Calculated properties

r2SCAN meta-GGA predicts that a Ga atom (bonded to 4 O; 3.63 Å from the defect) at interstitial H (charge +1; as a hydroxyl; nearest metals In at 2.5 Å, In at 2.5 Å, Zn at 2.6 Å, In at 2.7 Å and In at 2.7 Å) in a-InGaZnO4 at a low density of 4.75 g/cm³ (remark: not checked against measurements; a learned potential made the glass; without the cell's charged background, about 0.2 eV higher per unit of positive charge; with the core hole its sign may differ) has a Ga 1s binding energy shift in the initial-state approximation, relative to the Ga mean in the pristine film of -0.10 eV and a Ga 1s binding energy shift in the initial-state approximation, relative to the same atom without the defect of 0.24 eV.